Computed values

Formula	Symmetry	Case	Method	Remark	E_form [eV]
MgSiO3	Imm2	neutral Mg-on-Si antisite (site 1 of 2), 30-atom cell, from the pure elements	LDA	doubtful: it includes the strain energy of another functional's geometry	5.3
Al₅InN₅P	#8	neutral N-site vacancy (VN) (site 4 of 5), supercell size: 36 atoms, reference: pure elements	HSE06	doubtful: it includes the strain energy of another functional's geometry	2.7
ordered Mg₀.₅Cd₀.₅S₀.₅Se₀.₅	#8	neutral Cd interstitial (Cdᵢ), supercell size: 36 atoms, reference: pure elements	r2SCAN	-	2.8
Cu₄CsSe₃	#123	neutral Cu-site vacancy (VCu), supercell size: 32 atoms, reference: pure elements	HSE06	doubtful: it includes the strain energy of another functional's geometry	0.9
ordered Ga₀.₂₅Al₀.₇₅Sb	#6	neutral Al-site vacancy (VAl) (site 1 of 3), supercell size: 32 atoms, reference: pure elements	HSE06	doubtful: it includes the strain energy of another functional's geometry	3.4
In₄Pd₄Mg₅	#2	neutral interstitial B (Bᵢ), supercell size: 26 atoms, reference: pure elements	r2SCAN	-	2.3
Ni₃ZrGe₂Si₂	#6	neutral Si-site vacancy (VSi) (10-fold site), supercell size: 32 atoms, reference: pure elements	HSE06	doubtful: it includes the strain energy of another functional's geometry	0.5
Au₃NiAs₈	#148	neutral Au-site vacancy (VAu), supercell size: 24 atoms, reference: pure elements	PET-OMAD-S (machine-learned potential)	-	1.6
GaIn₆N₂As₅	#160	neutral Ga interstitial (Gaᵢ), supercell size: 42 atoms, reference: pure elements	r2SCAN+D3(BJ)	doubtful: it includes the strain energy of another functional's geometry	-0.2
double perovskite La₂MgGeO₆	-	neutral Mg-on-La antisite (MgLa), supercell size: 30 atoms, reference: pure elements	WC	doubtful: it includes the strain energy of another functional's geometry	5.4
AlGaZr	#62	neutral Al-on-Zr antisite (AlZr), supercell size: 24 atoms, reference: pure elements	r2SCAN	-	3.1
Chevrel-phase Mo₆YS₈	#148	neutral Y interstitial (Yᵢ), supercell size: 30 atoms, reference: pure elements	r2SCAN	-	-1.1
Rb3NaBe2F8	P-3m1	neutral Na interstitial, 28-atom cell, from the pure elements	r2SCAN	-	2.8
MoW₂TaS₈	#8	neutral S-site vacancy (VS) (site 4 of 8), supercell size: 24 atoms, reference: pure elements	rVV10	doubtful: it relaxed to a cell whose proportions differ from the given one's by over 8%	3.2
Al₆Ti₇	#166	neutral Ti-site vacancy (VTi) (15-fold site), 52-atom supercell, Al-rich conditions	r2SCAN	-	3.2
Ni₆Sb	#123	neutral Sb-on-Ni antisite (SbNi) (site 1 of 3), 28-atom supercell, Sb-rich conditions	PBEsol	-	-0.1